With DFT (r2SCAN), we obtain for Co3Se2S (Pmmn, No. 59) an energy of formation of -0.26 eV/atom. Calculations on V3B (Pm-3n) with DFT (r2SCAN) yield a volume of 11.2 Å³/atom. Calculations on Cs3CrO4F (I4/mcm, No. 140) (compare: mixture) with DFT (LDA) yield a volume in LDA of 19.73 Å³ per atom and a formation energy in LDA of -2.422 eV per atom. Calculations on TcO(SO4)·H2O (Cc, No. 9) with DFT (r2SCAN) yield a density of 3.30 g/cm³, an energy above competing phases of 45 meV/atom and a cohesive energy of 4.39 eV/atom. With DFT-PBEsol, we obtain for RhCu2 (P-3m1, No. 164) a density of 10.40 g/cm³ and a states at Fermi level of 0.88 per eV per atom. Calculations on BiCuF6 (R-3m, No. 166) with DFT (r2SCAN) yield a calculated band gap of 1.98 eV. Calculations on GdFePO (P4/nmm, No. 129) with DFT (r2SCAN) yield a largest atomic moment of 6.84 μB, a magnetisation of 0.00 T, a size of the spin polarisation at Fermi level of 0.0 % and a lead of parallel spins over the best other order of -116 meV per magnetic atom. With DFT (r2SCAN), we obtain for Mn6Ni16Ge7 (Fm-3m, No. 225) a density of 8.21 g/cm³, an energy above competing phases of -22 meV/atom, a cohesive energy of 4.48 eV/atom and a states at Fermi level of 0.63 per eV per atom.